Q: What does r²SCAN give for the (110) facet of ordered Mg2.5Zn0.5Cu2 (P4/mmm) (8.8 Å film)?
A: The density of states within about 0.2 eV of the Fermi level is 0.313 states/eV per atom.

Task: estimate the HSE result for the (110) facet of RhNiAl2 (Fm-3m) (16.6 Å film).
Answer: density of states within about 0.2 eV of the Fermi level 0.397 states/eV per atom

Q: What does GGA-PBEsol give for Sc2MoGa5 (I4mm)?
A: The density of states within about 0.2 eV of the Fermi level is 0.438 states/eV per atom, the shear modulus (Hill average) is 44.23 GPa, the Young's modulus (Hill average) is 117.3 GPa, the elastic constant C11 is 143.8 GPa, the elastic constant C12 is 108.4 GPa and the elastic constant C13 is 79.83 GPa.

Q: What does HSE give for the (100) facet of chromium diphosphide (C2/m) (17.6 Å film)?
A: The density of states within about 0.2 eV of the Fermi level is 0.174 states/eV per atom.

Q: What does HSEsol give for the (110) facet of Ta3W2Ru (P4/mmm) (9.0 Å film)?
A: The density of states within about 0.2 eV of the Fermi level is 0.576 states/eV per atom.

Task: estimate the GGA-PBEsol result for the (110) facet of Sc4RuPd3 (P4/mmm) (6.8 Å film).
Answer: density of states within about 0.2 eV of the Fermi level 0.760 states/eV per atom

Task: estimate the HSE result for the (111) surface of ScRh3 (Pm-3m) (6.7 Å film).
Answer: density of states within about 0.2 eV of the Fermi level 0.676 states/eV per atom

Task: estimate the HSE result for Zr2CrZn (P4/mmm).
Answer: density of states within about 0.2 eV of the Fermi level 0.796 states/eV per atom and mean Fermi velocity 3.827 10⁵ m/s

Q: What does GGA-PBEsol give for a film, in (0001) orientation, of Mg4PdAu2 (about 15 Å thick (on the ordered crystal's own axes), with Ag for the outermost Mg)?
A: The density of states within about 0.2 eV of the Fermi level is 0.357 states/eV per atom.

Q: What does HISS give for the (010) facet of Ca2PdCuAl4 (Amm2) (6.2 Å film)?
A: The density of states within about 0.2 eV of the Fermi level is 0.593 states/eV per atom.

Q: What does HSE give for the (11-20) facet of TaSnSe2 (P-6m2) (6.8 Å film)?
A: The density of states within about 0.2 eV of the Fermi level is 0.280 states/eV per atom.

Q: What does HSE give for LaCoGe2 (Cmcm)?
A: The density of states within about 0.2 eV of the Fermi level is 0.384 states/eV per atom.

Q: What does r²SCAN give for the (100) facet of NiCu2Si (I-4m2) (7.2 Å film)?
A: The density of states within about 0.2 eV of the Fermi level is 0.414 states/eV per atom.

Q: What does BEEF-vdW give for the (001) facet of PdAg2 (Pnma) (13.6 Å film)?
A: The density of states within about 0.2 eV of the Fermi level is 0.332 states/eV per atom.

Task: estimate the r²SCAN result for the (010) facet of HfRhSi (Pnma) (7.8 Å film).
Answer: density of states within about 0.2 eV of the Fermi level 0.769 states/eV per atom

Task: estimate the r²SCAN result for the (10-10) facet of PtCu4Ga (P-3m1) (7.2 Å film).
Answer: density of states within about 0.2 eV of the Fermi level 0.364 states/eV per atom

Task: estimate the mBEEF result for a (10-10) film of CaZnPb (about 12 Å thick, with Hg for the outermost Zn).
Answer: density of states within about 0.2 eV of the Fermi level 0.499 states/eV per atom

Task: estimate the HSE result for the (100) facet of CaFeNiAs2 (I-4m2) (6.0 Å film) (remark: not the ground state).
Answer: density of states within about 0.2 eV of the Fermi level 0.288 states/eV per atom, spin polarisation near the Fermi level 32.42 % and largest spin moment on one atom 3.171 μB

Task: estimate the GGA-PBEsol result for the (001) facet of Pd2Au (C2/c) (9.2 Å film).
Answer: density of states within about 0.2 eV of the Fermi level 1.755 states/eV per atom

Task: estimate the LDA result for a (110) film of PdNi2Zn3 (about 8 Å thick, with Pt for the outermost Ni) (remark: doubtful).
Answer: density of states within about 0.2 eV of the Fermi level 0.537 states/eV per atom

Task: estimate the GGA-PBEsol result for the (101) facet of Ti4CoSn (P4/mcc) (4.0 Å film).
Answer: density of states within about 0.2 eV of the Fermi level 1.487 states/eV per atom

Q: What does MS1 give for a film, in (110) orientation, of CoGaGe (about 10 Å thick (on the ordered crystal's own axes))?
A: The density of states within about 0.2 eV of the Fermi level is 0.610 states/eV per atom.

Q: What does r²SCAN give for the (110) facet of ordered TiIn0.5Al0.5 (P4/mmm) (6.1 Å film)?
A: The density of states within about 0.2 eV of the Fermi level is 1.130 states/eV per atom.

Task: estimate the LDA result for a film, in (110) orientation, of gallium(II) oxide (about 9 Å thick, with Al for the outermost Ga) (remark: doubtful: a missing or small moment may come from starting with too little spin, or none).
Answer: density of states within about 0.2 eV of the Fermi level 0.482 states/eV per atom